First-principles data

At the r2SCAN-D4//ωB97X-D3(BJ) level, the gas-phase dissociative electron attachment e⁻ + Ru(EtCp)Et → Ru(EtCp) + C2H5⁻ (remark: not checked against measurements) shows an E_th (thermochemical, 0 K) of 3.55 eV.

According to r²SCAN, Si on Ga's site next to interstitial O in beta-Ga2O3 in C2/m (charge -1, on the Ga site with 4 O at 1.84 to 1.87 Å) (remark: such values missed their lab check, which had only other elements) has an initial-state Ga 2p core-level binding energy shift relative to the pristine crystal for an atom 4.7 Å from the defect center of -0.76 eV.

At the r²SCAN level, Ru_Al at the (101)[010] symmetric tilt grain boundary in θ-CuAl₂ (substituting on the most open Al site, one solute atom per 0.92 nm²) (remark: not checked against measurements; a lower structure of the clean boundary exists) shows an E_seg vs. substitutional solute in bulk CuAl₂ (E_seg < 0: segregation favored) of 0.00 eV.

At the r2SCAN+rVV10 level, one Cs atom on free-standing monolayer 1H-MoS2 with two neighbouring S vacancies in the upper face (remark: not checked against measurements) shows an E_a for penetration of the sheet from above, from the landing site of 11.84 eV and a penetration barrier from below, relative to the landing site of 11.54 eV.

At the r2SCAN+rVV10 level, an inhibitor layer of (dimethylamino)trimethylsilane (bound by SiMe3(NMe2) + H* → SiC3H9* + C2H7N) on disordered RuO₂ adlayer on Ru(0001) with surface OH coverage of 3.8 per nm² (model of native RuOx on Ru) (1.57 nm² cell, 0.6 molecules per nm²) (remark: one patch of a glass that a learned potential made) shows a mean surface-adsorbate Si-O bond length of 1.68 Å, a mean net Bader charge of the largest adsorbed fragment per molecule of 0.90 e and a Δμ_z of the cell relative to the uninhibited surface, with z along the outward normal and positive meaning positive end outward of 0.18 e Å.

According to HSE06-D3(BJ) on r2SCAN+rVV10 geometries, a single CO molecule on freestanding graphene with a pore formed by removing one six-carbon ring and capping each of the 6 edge atoms with one H (remark: r2SCAN+rVV10 missed its lab check on the few such cases measured; partly strain, at r2SCAN+rVV10's lattice constant) has a permeation transition-state energy relative to the gas phase of 1.81 eV and a diffusion barrier through the sheet, starting from the physisorption site of 2.00 eV.

At the ωB97M-V//ωB97X-D3(BJ) level, the gas-phase dissociation TaCl5(NH3)⁺ → TaCl5 + NH3⁺ (remark: not checked against measurements) shows a dissociation energy D_0 of 1.55 eV.

According to harmonic transition-state theory on optB88-vdW//rev-vdW-DF2, CH₃CH₂CHC* → CH₃CHCHC* + H* on Ru(0001) (remark: the same calculation in rev-vdW-DF2 missed its lab check on barriers) has a log10(k_1/s⁻¹), forward step, T = 200 °C of 5.8, a log10(k_1/s⁻¹), forward step, T = 300 °C of 7.1, a log10(k_1/s⁻¹), forward step, T = 400 °C of 8.0 and a log10(k_rev/s⁻¹) at 300 °C, per site at unit coverages of 5.6.

At the r²SCAN level, ZnO:Sb (P63mc, [Sb] = 1.2×10²¹ cm⁻³, 2.78% of Zn sites) (periodic array of neutral dopants, at the undoped r2SCAN lattice, site symmetry 3m) (remark: the same calculation in HSE06 missed its lab check; another form is close in energy, and other methods may prefer it) shows a relative SOC correction to m_opt for the undoped host with rigid bands at the same electron concentration n of 0.0 %.

According to r2SCAN on r2SCAN+rVV10 geometries, the reaction Si-C + HF → Si-F + H-C of one molecule with one Si-C bond in organosilicate glass (SiCOH) with 25% of the bridging O atoms replaced by CH₂ (Si₃₂C₁₆O₄₈H₃₂ supercell) (at one 1.86 Å bond picked for a low transition state, with the attacked Si bonded to 2 O and 2 C, and the leaving C to 2 H and 2 Si at angles of 105°, 106° and 126° to the bond) (remark: not checked against measurements; the glass is a bond-switching model) has an initial-state energy (molecule next to the bond) referenced to the free gas and the bare glass of -0.31 eV.

At the r²SCAN level, GaN in P6₃mc, no. 186 (wurtzite structure, in biaxial tension in (10-10), equal strains in the plane, free along its normal) shows a lowest vibrational frequency of a small supercell biaxially strained by 8% (rigid translations removed, imaginary shown as negative) of 3.05 THz and a lowest vibrational frequency of a small supercell biaxially strained by 12% (rigid translations removed, imaginary shown as negative) of 2.92 THz.

According to HSE, the (C_Si + Ge_Si) complex in α-quartz SiO₂ (charge +1, spin 1/2, about C1 symmetry, nucleus: Si with 4 O at 1.61 to 1.62 Å, 4.17 Å from the atom with the most spin) (remark: the isotropic part lacks core polarization) has an A_iso(²⁹Si) of 1.08 MHz and a silicon-29 dipolar hyperfine coupling constant (A∥ − A_iso)/2 of -0.18 MHz.